* HfRa2Se4 in I4/mmm: r²SCAN+rVV10 calculated energy gap 0.94 eV
* ClCuHgSe in Pbam: DFT-HSE06 calculated energy gap 1.57 eV
* LiNpO8Ti2 in C2/m: DFT-HSE06 calculated energy gap 2.54 eV
* K3CoCl5 in I4/mcm: DFT-HSE06 calculated energy gap 4.54 eV
* K2LiAsBr6 in R-3: r²SCAN+rVV10 calculated energy gap 2.82 eV
* GePdS3 in Cmc21: DFT-HSE06 calculated energy gap 1.68 eV
* Cl2CuO2Pb2 in I4/mmm: r²SCAN+U+rVV10 calculated energy gap 1.39 eV
* IrO4PbTl in Imma: DFT-HSE06 calculated energy gap 0.00 eV
* BiNbO4 in Cmc21: DFT-HSE06 calculated energy gap 3.62 eV; vs measured: BiNbO4 (phase not stated): band gap 2.6 eV
* NiRuSb2Ti2 in I-42d: DFT-r2SCAN calculated energy gap 0.48 eV
* barium monoferrite (BaFe2S4): GW (G0W0@r²SCAN) calculated energy gap 2.18 eV
* Cs2PuS6Y2 in C2/m: DFT-HSE06 calculated energy gap 2.18 eV
* Nb5Fe4P4 in I4/m: DFT-r2SCAN calculated energy gap 0.00 eV
* laurionite-type barium hydroxide iodide: DFT-HSE06 calculated energy gap 5.27 eV
* Ca3Mn4Si4 in I-43m: DFT-r2SCAN calculated energy gap 0.13 eV
* H10O18S2Zn7 in P-1: DFT-HSE06 calculated energy gap 5.14 eV
* AmS3 in P21/m: r²SCAN+rVV10 calculated energy gap 0.00 eV
* C8H4ClNO2 in Pna21: DFT-HSE06 calculated energy gap 2.63 eV
* La2NiRh2Si3 in Amm2: DFT-HSE06 calculated energy gap 0.00 eV
* TaO(PO4) in P4/n: DFT-HSE06 calculated energy gap 5.55 eV
* K2O12RuW3 in R-3m: DFT-HSE06 calculated energy gap 1.49 eV
* H8PaSr2 in Immm: DFT-HSE06 calculated energy gap 1.10 eV
* CoO8P2Sr in P-1: r²SCAN+U calculated energy gap 0.42 eV
* Ca2P2Se6 in R-3: DFT-HSE06 calculated energy gap 3.25 eV